Formula; Symmetry; Case; Functional; Result
ZrMnZn3Hg; R3m; +0.8% uniaxial strain along [0001]; HSE06; "density of states within about 0.2 eV of the Fermi energy 0.455 states/eV per atom; spin polarization near the Fermi level -23.74 %; maximum spin magnetic moment on a single atom 4.029 μB"
TaSi3C4; Amm2, #38; P = 6 GPa; r2SCAN; density of states within about 0.2 eV of the Fermi energy 0.234 states/eV per atom
HfTa4CN4; R3m, #160; -; PBEsol; density of states within about 0.2 eV of the Fermi energy 0.353 states/eV per atom
Nb2Co7; C2/m; -; PBEsol; "density of states within about 0.2 eV of the Fermi energy 1.490 states/eV per atom; spin polarization near the Fermi level -45.04 %; maximum spin magnetic moment on a single atom 0.928 μB"